DFT results

We ran SevenNet-l3i5 (machine-learned potential) on Ge2 Se3 Te1 Y6 (C2, No. 5) and found that its E_f is -1.5 eV atom⁻¹. We ran PET-MAD-S 1.6 (machine-learned potential) on As3 B1 Ga1 In1 (Cm, No. 8) and found that its E_f is -0.2 eV atom⁻¹. When Co4 Mn1 Mo3 (I4/mmm, No. 139) is calculated with r2SCAN meta-GGA, the E_f is 0.2 eV atom⁻¹. We ran DFT-LDA on Mo1 Sn1 Te4 (Pmmn, No. 59) (remark: doubtful: it includes the strain energy of another functional's geometry) and found that its E_f is 0.0 eV atom⁻¹. We ran HSE06 hybrid DFT on Al1 Cu1 Ru2 (R3̄m, No. 166) and found that its E_f is 0.0 eV atom⁻¹. We ran rev-vdW-DF2 on Cu3 In1 Sb2 (I4/mmm, No. 139) and found that its E_f is 0.1 eV atom⁻¹. When Ga1 Mn5 (Cmmm, No. 65) is calculated with DFT (PBEsol), the E_f is -0.1 eV atom⁻¹. We ran r2SCAN meta-GGA on Be1 K1 P1 (P6₃/mmc, No. 194) and found that its E_f is -0.6 eV atom⁻¹.